Simulation summary

Crystal	Method	Remark	Result
BAs(111)A covered by TlInSe2(110), fit 2	r2SCAN+rVV10 with HSE06 band edges	-	valence band step from BAs to TlInSe2 -0.543 eV; conduction band step from BAs to TlInSe2 -1.35 eV
BP(110) covered by rhombohedral LaAlO3(10-14)	r2SCAN+rVV10 with HSE06 band edges	-	valence band step from BP to LaAlO3 -3.25 eV; conduction band step from BP to LaAlO3 0.0477 eV
hexagonal MoTe2(0001) covered by SnS(100)	r2SCAN+rVV10 with HSE06 band edges	-	valence band step from MoTe2 to SnS 0.364 eV; conduction band step from MoTe2 to SnS 0.384 eV
Pnma YScO3(001) on P-4m2 InGaP2(100) [zincblende (110)]	r2SCAN+rVV10 with HSE06 band edges	-	valence band step from InGaP2 to YScO3 -2.24 eV; conduction band step from InGaP2 to YScO3 2.28 eV
P63/mmc WS2(0001) on Fm-3m NaBr(110), fit 2	r2SCAN+rVV10 with HSE06 band edges	-	valence band step from NaBr to WS2 1.30 eV; conduction band step from NaBr to WS2 -2.53 eV
SmSI(0001) covered by cubic CdS(110)	r2SCAN+rVV10 with HSE06 band edges	4f levels left out	valence band step from SmSI to CdS 0.376 eV; conduction band step from SmSI to CdS -0.690 eV
P-3m1 HfS2(0001) on R-3m Bi2Te2Se(0001)	r2SCAN+rVV10 with HSE06 band edges	-	valence band step from Bi2Te2Se to HfS2 -1.44 eV; conduction band step from Bi2Te2Se to HfS2 0.113 eV
P-31m BaSb2O6(11-20) on I41/amd LuPO4(110)	r2SCAN+rVV10 with HSE06 band edges	-	valence band step from LuPO4 to BaSb2O6 -0.963 eV; conduction band step from LuPO4 to BaSb2O6 -4.39 eV
rhombohedral Ga2O3(01-12) covered by ZnO(11-20)	r2SCAN+rVV10 with HSE06 band edges	-	valence band step from Ga2O3 to ZnO 0.545 eV; conduction band step from Ga2O3 to ZnO -1.57 eV
BaSnO3(100) covered by K2MgH4(001), fit 3	r2SCAN+rVV10 with HSE06 band edges	-	valence band step from BaSnO3 to K2MgH4 -0.424 eV; conduction band step from BaSnO3 to K2MgH4 1.60 eV
Pnna SnWO4(110) on C2/c BiVO4(110)	r2SCAN+rVV10 with HSE06 band edges	-	valence band step from BiVO4 to SnWO4 1.21 eV; conduction band step from BiVO4 to SnWO4 -0.154 eV
AlGa3N4(010) [wurtzite (11-20)] covered by InGaN2(010) [wurtzite (10-10)]	r2SCAN+rVV10 with HSE06 band edges	-	valence band step from AlGa3N4 to InGaN2 0.358 eV; conduction band step from AlGa3N4 to InGaN2 -1.78 eV